{"compound": "Al3N2P(100) slab", "space_group": "Imm2", "system": "10.0 Å thick", "method": "PBE", "γ_surf [J/m²]": 1.1}
{"compound": "LaFePtSi2 (lanthanum iron platinum silicide)", "space_group": "I-4m2", "system": "(100) slab, 6.1 Å thick", "method": "MACE-MPA-0 (machine-learned potential)", "γ_surf [J/m²]": 1.4}
{"compound": "Ba2CaF6 (barium calcium fluoride)", "space_group": "P-3m1", "system": "(11-20) slab, 4.2 Å thick", "method": "PET-MAD-S 1.6 (machine-learned potential)", "γ_surf [J/m²]": 0.4}
{"compound": "wurtzite zinc(II) selenide(10-10) slab", "space_group": "P63mc", "system": "13.8 Å thick", "experiment": "ZnSe (F-43m): surface energy 0.6 J/m² ((110) face, fracture energy, fracture experiments)", "method": "MACE-MPA-0 (machine-learned potential)", "γ_surf [J/m²]": 0.3}
{"compound": "MgZn2O3", "space_group": "Cmc21", "system": "(010) surface, 17.0 Å film", "method": "PBE", "γ_surf [J/m²]": 0.9}
{"compound": "Li2TaNbO6 (lithium tantalum niobium oxide)", "space_group": "Amm2", "system": "(010) slab, 13.1 Å thick", "method": "PBE", "remark": "doubtful: it includes the strain energy of another functional's geometry", "γ_surf [J/m²]": 0.2}
{"compound": "GeSiW(110) slab", "space_group": "I4mm", "system": "6.9 Å thick", "method": "LDA", "remark": "doubtful: it includes the strain energy of another functional's geometry", "γ_surf [J/m²]": 2.3}
{"compound": "intermetallic CoCu2(311) slab", "space_group": "Fm-3m", "system": "6.6 Å thick", "method": "MACE-MPA-0 (machine-learned potential)", "γ_surf [J/m²]": -0.4}
{"compound": "Sc2InN3 (scandium indium nitride)", "space_group": "P-3m1", "system": "(10-10) slab, 14.0 Å thick", "method": "PBE", "remark": "doubtful: it includes the strain energy of another functional's geometry", "γ_surf [J/m²]": 2.8}
{"compound": "Cd5STe4(11-20) slab", "space_group": "R3m", "system": "6.9 Å thick", "method": "PBE", "γ_surf [J/m²]": 0.2}
{"compound": "Al4AsP2Sb(11-20) slab", "space_group": "R3m", "system": "6.1 Å thick", "method": "PBE", "γ_surf [J/m²]": 0.7}
{"compound": "rock-salt rubidium bromide(001) slab", "space_group": "Fm-3m", "system": "17.0 Å thick", "method": "LDA (VWN)", "remark": "doubtful: it includes the strain energy of another functional's geometry", "γ_surf [J/m²]": 0.2}
{"compound": "intermetallic Ag2GaSn(11-20) slab", "space_group": "P-6m2", "system": "6.5 Å thick", "method": "PBE", "γ_surf [J/m²]": 0.3}
{"compound": "dhcp copper(0001) slab", "system": "4.2 Å thick", "experiment": "Cu (Fm-3m): mean surface energy 1.67 J/m²", "method": "PBE", "γ_surf [J/m²]": 1.3}
{"compound": "InAl2P3", "space_group": "P3m1", "system": "(11-20) surface, 5.9 Å film", "method": "PBEsol", "γ_surf [J/m²]": 0.9}
{"compound": "HfTa2C3 (hafnium tantalum carbide)", "space_group": "Immm", "system": "(010) slab, 9.0 Å thick", "method": "PBEsol", "γ_surf [J/m²]": 1.8}
{"compound": "Cs2MoTlF6 (cesium molybdenum thallium fluoride)", "space_group": "Fm-3m", "system": "(110) slab, 13.5 Å thick", "method": "PET-OMat-S (machine-learned potential)", "γ_surf [J/m²]": 0.2}
{"compound": "wurtzite cadmium telluride(10-10) slab", "space_group": "P63mc", "system": "8.1 Å thick", "method": "PBE", "γ_surf [J/m²]": 0.2}
{"compound": "η-AuSn4(001) slab", "space_group": "Ccce", "system": "6.6 Å thick", "method": "PET-MAD-S 1.6 (machine-learned potential)", "γ_surf [J/m²]": 0.4}
{"compound": "epsilon-indium sulphide(0001) slab", "system": "5.9 Å thick", "method": "PET-OMAD-S+D3(BJ) (machine-learned potential)", "γ_surf [J/m²]": 0.6}
{"compound": "Sr2CuO2Br2", "space_group": "I4/mmm", "system": "(100) surface, 6.0 Å film", "method": "LDA", "γ_surf [J/m²]": 1.2}
{"compound": "CsCl-type CsI", "space_group": "Pm-3m", "system": "(110) surface, 12.7 Å film", "method": "PET-OMAD-S (machine-learned potential)", "γ_surf [J/m²]": 0.1}
{"compound": "MgZnO2 (magnesium zinc oxide)", "space_group": "R-3m", "system": "(11-20) slab, 7.6 Å thick", "method": "MACE-MPA-0 (machine-learned potential)", "γ_surf [J/m²]": 1.7}
{"compound": "HfSnO4 (hafnium tin oxide)", "space_group": "Cmmm", "system": "(100) slab, 6.7 Å thick", "method": "PBE", "γ_surf [J/m²]": 0.8}